Calculated properties

AlIrSe$_3$ (No. 160) by r2SCAN+rVV10 -> G-modulus 30 GPa, modulus of elasticity in tension 75 GPa
NdCrB4 (Pbam) by DFT-r2SCAN -> G-modulus 189 GPa, modulus of elasticity in tension 427 GPa
MnInAlS4 (I-4) by DFT-r2SCAN -> G-modulus 20 GPa, modulus of elasticity in tension 52 GPa
Zr$_4$B$_4$BiS (No. 187) by DFT-PBEsol -> G-modulus 114 GPa, modulus of elasticity in tension 279 GPa